At the DFT (PBEsol) level, Pt5AgCu3Al3 (space group P2/m) (-2% biaxial strain in the (100) plane) shows a first-shell Ag bond distance (max.) of 2.828 Å and a lattice strain perpendicular to the (100) planes of 1.976 %.
According to GFN1-xTB (tight binding), In₃P₂As (space group C222, no. 21) (under uniaxial strain of +0.5% in the [010] direction) has a strain energy per atom of 0.081 meV per atom and a uniaxial stress (+ tensile, − compressive) of 0.197 GPa.
At the DFT (PBE) level, the titanium gallium sulfide Ti₂GaS₄ (space group Fd3̄m, no. 227) (at a pressure of 9 GPa) shows a mean density of states in a window of roughly ±0.4 eV centred on E_F of 0.622 states/eV per atom.
At the DFT (r2SCAN) level, ReO3-type WO₃ (biaxially strained by -1% in the (001) plane) shows a strain energy per atom of 6.698 meV per atom and a mean in-plane stress σ_∥ (positive = tensile) of -7.497 GPa.